ZnCuPt2 (space group No. 25) by WC → electronic density of states near the Fermi level (within about 0.2 eV) 0.414 states/eV per atom, average electron speed at the Fermi level 6.403 10⁵ m/s